{"formula": "Zr2HfIn3", "sg": "P4/mmm", "xc": "r²SCAN", "resistivity ρ at 300 K [μΩ cm]": 14.9}
{"formula": "Nb2Ti2CN2", "sg": "Imm2", "case": "on the lattice of Nb2Mo2CN2", "xc": "r²SCAN", "resistivity ρ at 300 K [μΩ cm]": 46.9}